Simulation summary

Q: What does r2SCAN+rVV10 give for C19H20O4 in #1?
A: The pressure derivative of the band gap is -145 meV/GPa, the calculated derivative of the band gap with respect to ln V is 1.88 eV, the calculated direct band gap deformation potential ∂Eg,dir/∂ln V is 1.82 eV and the bulk modulus (K) is 12.9 GPa.

Task: estimate the r2SCAN result for BaCa2Ge3O9 in #2.
Answer: pressure derivative of the band gap 37.7 meV/GPa, calculated derivative of the band gap with respect to ln V -2.98 eV, calculated direct band gap deformation potential ∂Eg,dir/∂ln V -2.75 eV and bulk modulus (K) 79.0 GPa

Q: What does r2SCAN+rVV10 give for HfSe8Zr3 in #166?
A: The pressure derivative of the band gap is -116 meV/GPa, the calculated derivative of the band gap with respect to ln V is 3.11 eV, the calculated direct band gap deformation potential ∂Eg,dir/∂ln V is 3.11 eV and the bulk modulus (K) is 26.8 GPa.

Q: What does r2SCAN give for Cu2O3Sr in #65?
A: The pressure derivative of the band gap is 1.8 meV/GPa, the calculated derivative of the band gap with respect to ln V is -0.16 eV, the calculated direct band gap deformation potential ∂Eg,dir/∂ln V is -0.40 eV, the log-log slope of magnetic moment versus volume is 0.08 and the bulk modulus (K) is 89.6 GPa.

Q: What does r2SCAN+U give for Ca3Mo2O7 in Cc?
A: The pressure derivative of the band gap is -5.4 meV/GPa, the calculated derivative of the band gap with respect to ln V is 0.83 eV, the calculated direct band gap deformation potential ∂Eg,dir/∂ln V is 0.73 eV, the log-log slope of magnetic moment versus volume is 0.35 and the bulk modulus (K) is 155 GPa.

Task: estimate the r2SCAN result for Al2Ba2O5 in #74.
Answer: pressure derivative of the band gap 8.8 meV/GPa, calculated derivative of the band gap with respect to ln V -1.12 eV, calculated direct band gap deformation potential ∂Eg,dir/∂ln V -1.12 eV and bulk modulus (K) 128 GPa

Q: What does r2SCAN+rVV10 give for C6H11NO in #15?
A: The pressure derivative of the band gap is -86.8 meV/GPa, the calculated derivative of the band gap with respect to ln V is 0.98 eV, the calculated direct band gap deformation potential ∂Eg,dir/∂ln V is 0.82 eV and the bulk modulus (K) is 11.3 GPa.

Q: What does r2SCAN+U give for MnO7P2 in #176?
A: The pressure derivative of the band gap is 40.8 meV/GPa, the calculated derivative of the band gap with respect to ln V is -2.94 eV, the calculated direct band gap deformation potential ∂Eg,dir/∂ln V is -3.63 eV, the log-log slope of magnetic moment versus volume is 0.15 and the bulk modulus (K) is 71.9 GPa.

Task: estimate the r2SCAN+rVV10 result for Hf3ZrSe8 in R-3m.
Answer: pressure derivative of the band gap -118 meV/GPa, calculated derivative of the band gap with respect to ln V 3.18 eV, calculated direct band gap deformation potential ∂Eg,dir/∂ln V 3.18 eV and bulk modulus (K) 26.9 GPa

Q: What does r2SCAN give for GaPd2SbTi2 in #122?
A: The pressure derivative of the band gap is 6.6 meV/GPa, the calculated derivative of the band gap with respect to ln V is -0.88 eV, the calculated direct band gap deformation potential ∂Eg,dir/∂ln V is -0.88 eV and the bulk modulus (K) is 134 GPa.

Q: What does r2SCAN give for BiO8SbSc2 in #65?
A: The pressure derivative of the band gap is 33.8 meV/GPa, the calculated derivative of the band gap with respect to ln V is -5.91 eV, the calculated direct band gap deformation potential ∂Eg,dir/∂ln V is -5.91 eV and the bulk modulus (K) is 175 GPa.

Task: estimate the r2SCAN+rVV10 result for C12H12CoN10O2 in #41.
Answer: pressure derivative of the band gap -71.0 meV/GPa, calculated derivative of the band gap with respect to ln V 1.69 eV, calculated direct band gap deformation potential ∂Eg,dir/∂ln V 1.55 eV, log-log slope of magnetic moment versus volume -0.11 and bulk modulus (K) 23.7 GPa

Q: What does r2SCAN give for BaCaGe in #62?
A: The pressure derivative of the band gap is -45.1 meV/GPa, the calculated derivative of the band gap with respect to ln V is 1.46 eV, the calculated direct band gap deformation potential ∂Eg,dir/∂ln V is 1.46 eV and the bulk modulus (K) is 32.3 GPa.

Task: estimate the r2SCAN result for Ca2MgNP in #123.
Answer: pressure derivative of the band gap 5.9 meV/GPa, calculated derivative of the band gap with respect to ln V -0.45 eV, calculated direct band gap deformation potential ∂Eg,dir/∂ln V -0.45 eV and bulk modulus (K) 76.4 GPa

Task: estimate the r2SCAN+U result for F6NiPt in #225.
Answer: pressure derivative of the band gap 30.6 meV/GPa, calculated derivative of the band gap with respect to ln V -2.92 eV, calculated direct band gap deformation potential ∂Eg,dir/∂ln V -2.92 eV, log-log slope of magnetic moment versus volume 0.07 and bulk modulus (K) 95.3 GPa

Task: estimate the r2SCAN result for FeInLa3S7 in #173.
Answer: pressure derivative of the band gap -12.1 meV/GPa, calculated derivative of the band gap with respect to ln V 0.67 eV, calculated direct band gap deformation potential ∂Eg,dir/∂ln V 0.14 eV, log-log slope of magnetic moment versus volume 0.14 and bulk modulus (K) 55.1 GPa